DFT results

With r²SCAN, we obtain for Eu2Mo3O12 in C2/c a dNN(Mo–O) of 1.74 Å and a dNN(Eu–O) of 2.37 Å.
Calculations on C₁₆H₁₃N₃O₃ in R3, no. 146 with r2SCAN+rVV10 yield a dNN(C–H) of 1.08 Å, a dNN(C–O) of 1.24 Å and a dNN(C–N) of 1.36 Å.
Calculations on Nb3Ag in Cmmm with r²SCAN yield a first-neighbor distance r(Ag–Ag) of 2.78 Å and a first-neighbor distance r(Nb–Nb) of 2.78 Å.
Calculations on SrVRuAs2 in I-4m2 with r²SCAN yield a dNN(Ru–As) of 2.48 Å, a dNN(V–As) of 2.48 Å and a dNN(Sr–As) of 3.30 Å.
Calculations on KLiMnI₄ in I4̄, no. 82 with r2SCAN+U+rVV10 yield a dNN(Li–I) of 2.73 Å, a dNN(Mn–I) of 2.76 Å and a dNN(K–I) of 3.47 Å.
Calculations on RbIrTeO₆ in P312, no. 149 with r²SCAN yield a dNN(Te–O) of 1.95 Å, a dNN(Ir–O) of 1.96 Å and a dNN(Rb–O) of 2.90 Å.
With r²SCAN, we obtain for Mn₁₂Fe₁₇ in I4̄3m, no. 217 a first-neighbor distance r(Mn–Mn) of 2.29 Å, a dNN(Mn–Fe) of 2.41 Å and a first-neighbor distance r(Fe–Fe) of 2.54 Å.
With r2SCAN+U, we obtain for KNa₂CeBr₆ in R3, no. 146 a dNN(Na–Br) of 2.92 Å, a dNN(Ce–Br) of 2.93 Å and a dNN(K–Br) of 3.21 Å.
With r²SCAN, we obtain for Ce₂PtSi₂ in C2/m, no. 12 a first-neighbor distance r(Si–Si) of 2.37 Å, a dNN(Pt–Si) of 2.45 Å, a dNN(Ce–Pt) of 3.05 Å and a dNN(Ce–Si) of 3.06 Å.
Calculations on Sc5Au in C2/m with r²SCAN yield a dNN(Sc–Au) of 2.83 Å and a first-neighbor distance r(Sc–Sc) of 3.06 Å.
Calculations on K₂TiF₈ in C2/m, no. 12 with r²SCAN yield a first-neighbor distance r(F–F) of 1.41 Å, a dNN(Ti–F) of 1.86 Å and a dNN(K–F) of 2.63 Å.
With r²SCAN, we obtain for Ti7NbN8 in Fm-3m a dNN(Ti–N) of 2.10 Å and a dNN(Nb–N) of 2.16 Å.
Calculations on YScIn in P63/mmc with r²SCAN yield a dNN(Sc–In) of 2.98 Å and a first-neighbor distance r(Y–Y) of 3.35 Å.
Calculations on RbKHgCl₄ in P2₁/m, no. 11 with r2SCAN+rVV10 yield a dNN(Hg–Cl) of 2.47 Å, a dNN(K–Cl) of 3.14 Å and a dNN(Rb–Cl) of 3.20 Å.
Calculations on TaNb₅ in Cmmm, no. 65 with r²SCAN yield a first-neighbor distance r(Nb–Nb) of 2.83 Å and a dNN(Ta–Nb) of 2.87 Å.
With r²SCAN, we obtain for Ta2VB4 in Immm a first-neighbor distance r(B–B) of 1.70 Å, a dNN(Ta–B) of 2.33 Å and a dNN(V–B) of 2.39 Å.